crystal & space group & method & surface energy γ [J m-2] \\
\hline
(11$\bar{2}$0)-oriented Pr$_{3}$Lu$_{3}$CrSbTe surface & P$\bar{6}$2m & r2SCAN & 0.9 \\